Computed values

Task: estimate the PBEsol ΔSCF on r2SCAN+rVV10 geometries result for a C atom (in C2H7Cl2HfN2; bonded to 3 H and N; one of 2 alike) of the adsorbed product of the step O-HfCl3* + Me2NNH2 → O-HfCl2(NHNMe2)* + HCl (earlier: HfCl4 binds at O-H and loses Cl as HCl) on (101)-oriented α-cristobalite SiO₂ with a single-silanol surface concentration of 4.9 × 10¹⁴ cm⁻² (adsorbed at an areal density of 0.61/nm²) (remark: not checked against measurements; the product may have lower forms).
Answer: core-level C 1s binding-energy shift (relative to C bonded to 3 H and N in gaseous Me2NNH2, a mean over 2 such atoms) -0.50 eV

Task: estimate the HISS result for C_i point defect near the interface of a-SiO₂ on a-InGaZnO₄ (a-InGaZnO₄, 1.4 Å from interface 2, bonding 1 Ga + 2 O (charge +2) / 2 O + 1 Zn (charge 0)) (remark: one site in one model; one charge is only metastable; the glass itself may hold the carrier; includes a wider rearrangement of the stack; not converged with the cell's size; the same calculation in HSE06 missed its lab check).
Answer: E_t − E_v (+2/+1), a-InGaZnO₄ 3.80 eV

Q: What does r2SCAN give for an In atom (bonded to 6 O; 2.61 Å from the defect) (the lower in coupling of 2 such) at interstitial H (charge -1; as a hydroxyl; nearest metals Zn at 2.5 Å, In at 2.6 Å, In at 2.6 Å, In at 2.7 Å and In at 3.1 Å) in amorphous In-Zn oxide (In:Zn = 5:1) (remark: such values missed their lab check, which had only other elements; a learned potential made the glass; it may ionize in a larger cell; metals trap two of the electrons, and in HSE06 such forms are almost never as stable as charge +1; includes a lasting rearrangement of the glass)?
A: The ¹¹⁵In quadrupolar coupling constant C_Q is -313 MHz and the asymmetry parameter η of the electric field gradient tensor is 0.31.

Q: What does r2SCAN give for Ga replacing Si adjacent to vanadium replacing Si in 4H-CSi (most favourable atomic arrangement for each defect charge) (remark: not checked against measurements)?
A: The minimum principal component of the elastic dipole tensor for q = 0 (positive = expansive) is 5.4 eV, the median of the three elastic dipole tensor eigenvalues for the defect with charge 0 (positive when the crystal tends to expand) is 10.1 eV and the maximum eigenvalue of the elastic dipole tensor P_ij for q = 0 (positive = expansive) is 11.0 eV.

Task: estimate the HSE06 result for Si replacing Hf adjacent to Sn replacing Hf (Si_Hf–Sn_Hf) in monoclinic HfO₂ (charge -1, spin 1/2, about C1 symmetry, nucleus: Sn with 6 O at 2.05 to 2.44 Å, part of the defect and with the most spin) (remark: this charge is never the stable one; the isotropic part lacks core polarization).
Answer: principal ¹¹⁹Sn hyperfine coupling constant of smallest magnitude -22014 MHz, ¹¹⁹Sn hyperfine A-tensor eigenvalue with the second-largest absolute value -22039 MHz and largest-magnitude ¹¹⁹Sn A-tensor principal component -22389 MHz

Task: estimate the r2SCAN result for substitutional Ga on the Si site near the interface of Si₃N₄ on the polar faces of GaN (4.0 Å into the amorphous Si3N4 from interface 1, the Ga face, (0001), of GaN against Si3N4, at a site bonded to 4 N, Fermi level at the VBM of GaN, against α-Ga and Si) (remark: one site in one model; its rebonding leaves an atom further out short of a bond; not checked against measurements).
Answer: E_f (q = +1) 3.58 eV

Q: What does PBEsol give for the band of the scissor of NH2 bonded to Si (3 modes per cell) at the reacting site before the step N-H* + RuCp2 → N-Ru(C5H5)* + CpH on (0001) face of beta-Si₃N₄ carrying 6.0 NH₂ sites and 6.0 NH sites per nm² (A_cell = 1.5 nm²) (remark: not checked against measurements)?
A: The out-of-plane IR intensity per cell is 88 km/mol.

Task: estimate the PBEsol on rescaled r2SCAN geometries result for the bound O–vacancy pair, with the vacancy on the Si site, in CoSi₂ (space group Fm3̄m) (relative to the vacancy-free host, O adjacent to 1 Si and 2 Co, H₂O as O source and H₂ as by-product, pure Si as reservoir for the removed Si) (remark: not checked against measurements).
Answer: energy of solution ΔE_sol (ZPE not included) 3.70 eV and solution energy including r2SCAN zero-point energy 3.49 eV

Q: What does RPBE//rev-vdW-DF2 give for the reaction CH3CH2OH* + F* → CH3CH2O* + HF* on Ru(0001) precovered with 11.8 F per nm² (1.02 nm² cell) (remark: an adsorbed state may be short-lived)?
A: The E_a of the reverse step, with the products adsorbed apart as the reference is 1.04 eV.

Q: What does r2SCAN-D4//ωB97X-D3(BJ) give for Ti(CH₃O)₃Cl + CH₃OH → Ti(CH₃O)₄ + HCl (gas-phase protonolysis) (remark: the same calculation in ωB97M-V missed its lab check on activation energies; the saddle lies below the separated products)?
A: The enthalpic barrier at 298 K from infinitely separated reactants along the singlet reaction path is -3.9 kJ/mol.

Task: estimate the PBEsol ΔSCF on r2SCAN geometries result for Mg replacing Ga adjacent to a missing P atom (Mg_Ga–v_P) in zincblende GaP (charge +2, atom: P with 3 Ga at 2.32 to 2.36 Å and 1 Mg at 2.41 Å, 2.4 Å from the defect) (remark: such values missed their lab check, which had only other elements; one k-point can split like atoms by about 0.3 eV).
Answer: E_B(P 2p) − E_B(P 2p, perfect crystal) 0.02 eV

Q: What does TASK give for interstitial H near the interface of HfO2 on Ge(001) (0.1 Å into the Ge from interface 2, the lower (001) face of Ge against HfO2, bonded to 1 O at charge +1, bonded to 1 O at charge -1) (remark: one site in one model; includes a wider rearrangement of the stack; the H stays a proton, with its electrons on the stack's own atoms; its depth differs with its charge; the same calculation in HSE06 missed its lab check)?
A: The effective Hubbard correlation energy U of the defect at charge 0 is -2.30 eV.

Q: What does HSE06 give for K replacing Cd (K_Cd) in CdMg₃Te₄ (space group P4̄3m) (ordered phase of the alloy) (remark: a lower state may be missing; a charge may not be stable; a further charge may be stable; not checked against measurements)?
A: The most positive stable charge state is 1 e.

Task: estimate the r2SCAN result for vacancy-assisted In migration in CMo₂ (space group Pbcn) (on the Mo site, paired with a V_Mo, axes a < c < b).
Answer: QTAIM (Bader) net atomic charge of In at the saddle point 0.75 e, local magnetic moment on In in the transition state 0 μB, relaxation volume ΔV_rel at the transition state 2.8 Å3, minimum In-C distance at the transition state 2.26 Å and minimum In-Mo distance at the transition state 2.85 Å

Q: What does HSE06 on r2SCAN geometries give for an O atom (bonded to 4 In; 2.63 Å from the defect) at an O vacancy (charge 0; the missing O was bonded to 3 In and 1 Ga; nearest metals In at 1.9 Å, In at 2.1 Å, In at 2.3 Å, Ga at 2.9 Å and Zn at 3.3 Å) in amorphous InGaZnO_x (In/Ga/Zn molar ratio 3/1/2) (remark: such values missed their lab check; a learned potential made the glass)?
A: The C_Q (e²qQ/h) of ¹⁷O is 4.99 MHz.

Task: estimate the RPBE//rev-vdW-DF2 result for CH3O adsorbed on Mo(110) precovered with 1.1 PhMe per nm² (lateral cell area: 1.75 nm²) (remark: the same calculation in rev-vdW-DF2 missed its lab check on clean surfaces).
Answer: formation energy taking CH₄(g), H₂O(g) and H₂(g) as reference states 0.41 eV

Task: estimate the LC-ωPBE-D3(BJ)/SMD//B3LYP-D4 with no outer waters result for the aqueous conversion of [Y(C10H12N2O8)(H2O)2]⁻ (dodecahedral, singlet, ligand bound by 2 amine N and 4 carboxyl O) to [Y(C10H12N2O8)(H2O)]⁻ (pentagonal bipyramidal, singlet, ligand bound by 2 amine N and 4 carboxyl O) (balanced by liquid water; ligand, in any protonation state: ethylenediaminetetraacetate) (remark: not checked against measurements).
Answer: standard Gibbs free energy change at 25 °C 5.6 kJ/mol

Task: estimate the rev-vdW-DF2 result for the reaction Rh(acac)3* → Rh(acac)2* + acac* on Rh(211) precovered with 11.2 B per nm² (1.78 nm² cell, acac: acetylacetonate) (remark: this method missed its lab check on clean surfaces' barriers; the surface itself rearranges; DFT didn't follow the whole path).
Answer: activation energy from the adsorbed reactant 1.33 eV

Task: estimate the rev-vdW-DF2 result for Mo(CH3C(CH2)(CH3)N)((CH3)3CN)(N(CH3)2)2 adsorbed on Mo/Si-terminated tetragonal MoSi2(110).
Answer: minimum adsorbate–surface N–Mo distance 2.19 Å, d(C–H) in the adsorbate 1.16 Å, d_max(C-C) within the adsorbate 1.55 Å, longest Mo-N bond length in the adsorbate 2.35 Å and longest C-N bond length in the adsorbate 1.50 Å

Task: estimate the DD-PBE0 on HSE06 geometries result for Y on C's site in C (space group Fd-3m) (charge +2, spin 3/2, about C3v symmetry) (remark: the ground state is unsure).
Answer: net spin magnetization summed over all C sites 2.71 electrons and net spin magnetization summed over all Y sites 0.29 electrons

Task: estimate the r2SCAN result for GaAs:B (F-43m, N_B = 6.9×10²⁰ cm⁻³, 3.12% of Ga sites) (periodic charge-neutral doping, pristine r2SCAN lattice constants, SOC not included) (remark: not checked against measurements).
Answer: free carriers per dopant in the host bands 0.00

Q: What does HSE06 give for Zr replacing Ga adjacent to a missing O atom (Zr_Ga–v_O) in beta-Ga₂O₃ (space group C2/m) (mean bond lengths 2.00 Å to the 6 O neighbours of the Ga site and 1.87 Å to the 3 Ga neighbours of the O site, net magnetization 1 μB at charge +2 and 0 μB at charge +1, metastable configuration of charge +2) (remark: one charge is never the lowest (negative U); the pair isn't bound at some charges; from an extrapolated curve; such barriers missed their lab check, and real ones can be far lower)?
A: The classical e⁻ capture barrier (CCD curve crossing, q_initial = +2) is 0.28 eV.

Q: What does r2SCAN on HSE06 geometries give for B replacing Ga adjacent to Mn replacing Ga (B_Ga–Mn_Ga) in hexagonal GaN (charge 0, spin 2, about C1 symmetry, nucleus: Ga with 4 N at 1.92 to 1.95 Å, 3.2 Å from the atom with the most spin) (remark: the isotropic part lacks core polarization; in a test radical the isotropic part was over 25% off the all-electron value)?
A: The Fermi contact term for ⁶⁹Ga is 15.0 MHz and the axial hyperfine coupling constant b of ⁶⁹Ga (with A∥ = a + 2b) is 0.95 MHz.

Task: estimate the RPBE result for migration of W along a Σ3 [11̄0](112) symmetric tilt grain boundary in fcc-Ir (remark: the same calculation in r2SCAN missed its lab check).
Answer: Q ∥ [11̄0] (incl. any defect formation) 3.27 eV, Q ∥ [111̄] (incl. any defect formation) 3.39 eV, activation energy difference relative to bulk diffusion, along the easiest direction -1.31 eV and minimum Q_gb plus segregation energy, relative to lattice diffusion -1.36 eV